Computed values

crystal; symmetry; system; functional; remark; result
Ga2InTe2Se; Cm; 2D sheet, 2-layer-thick film; rev-vdW-DF2; -; electron effective mass 0.23 m_e
GeP (germanium monophosphide); -; As substitutional on P (As_P) in a sheet, site fraction 1/18; HSE06; -; electron affinity 4.05 eV
Al5AsTe2Se2; Immm; -; PBEsol; -; "density 4.886 g/cm³; mean distance to the nearest neighbour 2.654 Å; lattice constant a 3.880 Å; lattice constant b 5.500 Å; lattice constant c 19.84 Å; mean distance from Se to its 6 nearest neighbours 2.775 Å"
Nb2VS6; P-31m; -; HSE06+D3(BJ); -; "density of states within about 0.4 eV of the Fermi level 0.249 states/eV per atom; spin polarisation near the Fermi level -17.87 %; largest spin moment on one atom 1.768 μB"
Ag4Ca2Ba2TeS3F4; I4mm; -; r²SCAN; -; volume 20.2 Å³/atom
GaMg2; R32; neutral Mg vacancy (V_Mg) (next to 4 Ga and 8 Mg), cell size N_atoms = 24; r2SCAN+D3(BJ)-ATM; -; density of states within about 0.4 eV of the Fermi level 0.355 states/eV per atom
Ga3Sc4Ge; Pmm2; Si substitutional on Ga (Si_Ga) (site 1 of 3), site fraction 1/12; HSEsol; -; density of states within about 0.4 eV of the Fermi level 0.537 states/eV per atom
TaVO4; I41md; -; HSE06; -; "calculated widest gap near the Fermi level 2.745 eV; calculated gap between filled and empty levels 2.745 eV; largest spin moment on one atom 1.863 μB"
IrBiS; Pca21; -; r2SCAN+rVV10+SOC; doubtful: it includes the strain energy of another functional's geometry; formation energy -0.33 eV/atom
YTe2; P4/nmm; neutral N interstitial, 24-atom cell; r²SCAN; doubtful; density of states within about 0.4 eV of the Fermi level 0.372 states/eV per atom
VNb3Te8; -; 2D sheet; r2SCAN+rVV10; "not the ground state; doubtful"; work function 4.84 eV
RuTa15; Pm-3m; neutral Ta vacancy (V_Ta) (site 1 of 4), cell size N_atoms = 32; r²SCAN; -; "mean outward shift of the defect site's first shell of neighbours -0.197 Å; largest shift of a host atom 0.197 Å"
In5N2PAs2; Imm2; (100) surface, 5.9 Å film; HSE06; doubtful: it includes the strain energy of another functional's geometry; surface energy 0.65 J/m2
Al3Rh2Nb (110) surface; P4/mmm; 6.2-Å-thick slab; r2SCAN+SOC; -; work function 4.52 eV
CaV3O8; C2/m; -; LDA+U; -; magnetic moment 0.08 μB/atom
CuBSSe; I212121; neutral S-on-B antisite, 32-atom cell; PBEsol; doubtful; calculated widest gap near the Fermi level 0.497 eV
Ca2GeS4; P21; neutral Ca vacancy (V_Ca) (site 1 of 2), cell size N_atoms = 28; GW (G0W0 from r2SCAN); -; "calculated widest gap near the Fermi level 4.010 eV; calculated gap between filled and empty levels 4.010 eV"
Al3InMg2O8; C2/m; Sc substitutional on Al (Sc_Al) (4-fold site), site fraction 1/6; MS0; doubtful: it includes the strain energy of another functional's geometry; substitution energy -0.78 eV
C40 vanadium disilicide (11-20) surface; -; 7.6-Å-thick slab; rMS-RPBEl; doubtful: it includes the strain energy of another functional's geometry; surface energy 2.31 J/m2
IrZrHf2N (110) surface; Cmcm; 12.4-Å-thick slab; GAM; -; calculated band gap 0.00 eV
HfZr3Se8; R-3m; -; r2SCAN+D3(BJ); -; calculated band gap 0.57 eV
ZnCaSe2; Cmmm; -; r²SCAN; -; volume 30.2 Å³/atom
CsHO; Pnma; -; r2SCAN+rVV10; -; volume 17.8 Å³/atom
KTlCl4; I41/a; (101) surface, 12.6 Å film; r²SCAN; -; surface energy 0.14 J/m2
GeSi2; P2/m; B substitutional on Si (B_Si) (next to 4 Si), 3.12% B substitution; PBEsol; -; "calculated widest gap near the Fermi level 0.370 eV; calculated gap between filled and empty levels 0.000 eV"
MoV (110) surface; Fd-3m; 17.2-Å-thick slab; r²SCAN; -; "mean distance to the nearest neighbour 2.616 Å; distance between the film's outermost nuclei 15.04 Å; shortest distance between two atoms 2.577 Å"
Sn3AlCa4 (101) surface; I4/mcm; 10.6-Å-thick slab; HSE06; -; electron affinity 3.06 eV
IrRh2NiAl4; Amm2; -; MACE-MPA-0 (machine-learned potential); -; volume 13.3 Å³/atom
Ge5Si3C6; Cm; -; HISS; -; density of states within about 0.4 eV of the Fermi level 0.033 states/eV per atom
KBiO2; C2/c; Pb substituting for Bi, 1 in 8; PET-OMat-S (machine-learned potential); -; substitution energy 1.16 eV
CoNi3Cu4; Cmm2; neutral Co vacancy, 32-atom cell; BEEF-vdW; -; "density of states within about 0.4 eV of the Fermi level 1.031 states/eV per atom; spin polarisation near the Fermi level -49.31 %; net spin moment of the cell 8.805 μB; largest spin moment on one atom 1.688 μB"
GaCsCl3 (010) surface; P-1; 19.9-Å-thick slab; HISS+SOC; -; calculated band gap 5.56 eV